Simulation summary

Cl-modified MgO(100) (O → 2 Cl, 0.7 per nm²), initially bare, recoil ejection of Mg from the surface, kick along the outward normal to the Mg atom, which has 4 Mg-O and 1 Mg-Cl bonds to the surface and lies 2.45 Å below the highest atom, 1.41 nm² cell at 0 K, one trajectory after a recoil of 12.66 eV; r2SCAN molecular dynamics; normal kinetic energy of the Mg atom at 52.71 fs 2.05 eV; normal kinetic energy of the Mg atom at 67.03 fs 1.44 eV; normal kinetic energy of the Mg atom at 80.79 fs 1.20 eV